1. Si_3≡Si• centre near the interface of SiO2 on Si0.75Ge0.25(001) strained to Si, 0.8 Å into the Si0.75Ge0.25 from interface 2, total charge 0, reaction: Si-F → bare Si + F in a nearby bond: r2SCAN + transition-state theory with a kT/h prefactor (remark: one path at one site in one model; the bonds that change differ from those named; the products have a lower arrangement; a lower spin state wasn't relaxed; not checked against measurements) log10 of the reverse rate per second (at 125 °C) 9.9, log10 of the reverse rate per second (at 400 °C) 11.4
2. SiO2/Si(001) (model 3), Si dangling bond (backed by three Si, a centre of the Pb family) near the interface, 0.9 Å into the Si from interface 1, total charge +1, reaction: Si-F → bare Si + F in a nearby bond: HSE06 + transition-state theory with a kT/h prefactor (remark: one path at one site in one model; more than one step, with one saddle converged; not checked against measurements) log10 of the reverse rate per second (at 125 °C) -7.8, log10 of the reverse rate per second (at 400 °C) 0.9